DFT results

BEEF-vdW gives 2H-YCuO2 (P63/mmc) a formation energy of -2.4 eV per atom.
PBEsol gives rhombohedral Cs2BaW2O8 (R-3m, rhombohedral) a formation energy of -2.4 eV per atom.
r2SCAN predicts that cubic HoPdCu4 (F-43m, cubic) has a formation energy of -0.4 eV per atom.
PBEsol predicts that tetragonal LaThNi4 (P4/nmm, tetragonal) has a formation energy of -0.3 eV per atom.
r2SCAN+rVV10 predicts that zincblende GeSi has a formation energy of 0.0 eV per atom.
r2SCAN predicts that primitive tetragonal erbium rhodium boride has a formation energy of -0.6 eV per atom.
r2SCAN+rVV10 gives trigonal InGa(BO3)2 (P312, trigonal) a formation energy of -2.3 eV per atom.
r2SCAN+rVV10 predicts that BaInGeH (R3m) has a formation energy of -0.5 eV per atom.
r2SCAN gives orthorhombic BaCu (Cmcm, orthorhombic) a formation energy of 0.0 eV per atom.
r2SCAN predicts that monoclinic Mg2Ti5N8 (C2/m, monoclinic) has a formation energy of -1.5 eV per atom.
r2SCAN+rVV10 gives Gd2GeI2 (P-3m1) a formation energy of -1.4 eV per atom.
r2SCAN predicts that trigonal cesium lithium tungstate (P31c, trigonal) has a formation energy of -2.4 eV per atom.
r2SCAN predicts that monoclinic K2Pd6Sb (C2/m, monoclinic) has a formation energy of -0.1 eV per atom.
vdW-DF3-opt2 gives hexagonal IrSeI (P63mc, hexagonal) a formation energy of -0.1 eV per atom.
r2SCAN gives tetragonal La3Fe2Si2P (I4/mmm, tetragonal) a formation energy of -0.8 eV per atom.
r2SCAN gives LaIrGa (P4/nmm) a formation energy of -0.8 eV per atom.
r2SCAN+rVV10 predicts that LiTe2O4Cl (P4/mmm) has a formation energy of -1.3 eV per atom.
r2SCAN+rVV10 predicts that triclinic Na3TaBr2F6 (P-1, triclinic) has a formation energy of -2.9 eV per atom.
r2SCAN gives orthorhombic TbSc2Ni3Sb3 (Imm2, orthorhombic) a formation energy of -1.0 eV per atom.
r2SCAN gives half-Heusler MgNiSb a formation energy of -0.4 eV per atom.
r2SCAN gives tetragonal KLaBe4N4 (I4/mcm, tetragonal) a formation energy of -1.2 eV per atom.
r2SCAN gives K2Cu10S7 (C2) a formation energy of -0.5 eV per atom.
r2SCAN+rVV10 gives Li3TcO5 (Pc) a formation energy of -1.9 eV per atom.
r2SCAN+rVV10 gives rhombohedral Ag2ICl (R-3m, rhombohedral) a formation energy of -0.4 eV per atom.
r2SCAN predicts that SrCdF4 (P4/mmm) has a formation energy of -3.3 eV per atom.
r2SCAN+rVV10 predicts that Ca2(O2)Cl2 (C2/m) has a formation energy of -2.5 eV per atom.
r2SCAN+rVV10 predicts that rhombohedral PbBi2S4 (R-3m, rhombohedral) has a formation energy of -0.5 eV per atom.
r2SCAN gives tetragonal Th2Ru2Pb (P4/mbm, tetragonal) a formation energy of -0.4 eV per atom.
r2SCAN gives orthorhombic MgZnO2 (Pmmn, orthorhombic) a formation energy of -2.3 eV per atom.
r2SCAN predicts that trigonal ScBeAlC2 (P3m1, trigonal) has a formation energy of -0.5 eV per atom.
r2SCAN gives TiNbPt8 (P-4m2) a formation energy of -0.7 eV per atom.
r2SCAN+rVV10 predicts that orthorhombic SrCaMgAs2 (Cmc21, orthorhombic) has a formation energy of -1.3 eV per atom.